Calculated properties

When Sc4Bi3Te in Pmm2 is calculated with r2SCAN+rVV10, the formation enthalpy is -1.00 eV/atom. We ran DFT (r2SCAN) on filled skutterudite CaOs4Sb12 in Im-3 and found that its formation enthalpy is -0.16 eV/atom. When CaPb2O2Cl2 in C2/m is calculated with optB86b-vdW, the formation enthalpy is -1.90 eV/atom. We ran DFT (r2SCAN) on CdSnSbP in I212121 and found that its formation enthalpy is -0.09 eV/atom. When Hf2ZrCo9 in R-3m is calculated with DFT (r2SCAN), the formation enthalpy is -0.19 eV/atom. When ZrRhGa in P-62m is calculated with DFT (r2SCAN), the formation enthalpy is -0.90 eV/atom. We ran hybrid DFT (HSE06) on SrTeO4 in Pbcn and found that its formation enthalpy is -1.82 eV/atom. When ZnSnBiSb in R3m is calculated with r2SCAN+rVV10, the formation enthalpy is 0.04 eV/atom.